At the GGA-PBEsol level, Hf at the Σ9 (221)[1-10] symmetric tilt grain boundary in bcc Mo (one solute atom per 0.89 nm²) (remark: the same calculation in r2SCAN missed its lab check) shows a segregation energy from a substitutional site in bulk Mo (negative if bound) (most stable site) of -1.14 eV.